{"compound": "Ta11NbSe48I4", "space_group": "P2", "method": "hybrid DFT (HSE06)", "remark": "doubtful: it includes the strain energy of another functional's geometry", "excess enthalpy over a mechanical mixture of P4/mnc Nb3Se12I and P4/mnc Ta3Se12I [meV/atom]": -3.185}
{"compound": "TaNb5Se24I2", "space_group": "Cccm", "method": "PET-OMat-S (machine-learned potential)", "remark": "doubtful: the cell and its end members may not have kept one structure", "excess enthalpy over a mechanical mixture of P4/mnc Nb3Se12I and P4/mnc Ta3Se12I [meV/atom]": -2.48}
{"compound": "Ta2NbSe12I", "space_group": "P-421c", "method": "HISS", "remark": "doubtful: the cells may differ in a second way, such as a distortion that only some of them made, so their differences needn't come from the stated change", "excess enthalpy over a mechanical mixture of P4/mnc Nb3Se12I and P4/mnc Ta3Se12I [meV/atom]": -6.518}